First-principles data

## dissociation of adsorbed BI<sub>3</sub> into adsorbed BI<sub>2</sub> and I on Mo(110)
r2SCAN+rVV10//rev-vdW-DF2 results
remark: the same calculation in rev-vdW-DF2 missed its lab check; no saddle, as the path falls straight to the products; a reactant or product has no intact minimum; further bonds break past the saddle; the top lies below the separated reactants or products
energy barrier of the proposed pathway from the adsorbed reactant: -0.01 eV
apparent barrier along the proposed path, referenced to the gas-phase reactant: -1.71 eV

## amorphous In-Ga oxide (In:Ga = 1:5), Ga atom (bonded to 5 O at 1.88 to 1.98 Å) (the higher in coupling of 2 such), defect-free, quenched sample 7
r²SCAN results
remark: such values missed their lab check; a learned potential made the glass
⁷¹Ga QCC (C_Q): 19.1 MHz
quadrupole asymmetry parameter η: 0.44

## single O<sub>2</sub> molecule + free-standing graphene with a 6-atom, single-hexagon pore
r2SCAN+rVV10 results
remark: r2SCAN+rVV10 missed its lab check on the few such cases measured; the molecule can also react with the sheet
physisorption binding energy E<sub>b</sub> (negative for a bound state): -0.166 eV

## amorphous In-Ga-Zn-O (In:Ga:Zn = 2:1:1), Ga atom (bonded to 4 O; 3.84 Å from the defect) at an O vacancy (charge +2; the missing O was bonded to 1 In, 2 Ga and 1 Zn; nearest metals In at 1.9 Å, Ga at 2.2 Å, Zn at 2.2 Å, Ga at 2.3 Å and Zn at 2.9 Å)
r²SCAN results
remark: such values missed their lab check; a learned potential made the glass
⁷¹Ga QCC (C_Q): 22.6 MHz
quadrupole asymmetry parameter η: 0.80